First-principles data

At the r²SCAN level, Mg2Pd2Si [C2/c] shows a V/N of 16.8 Å³/atom.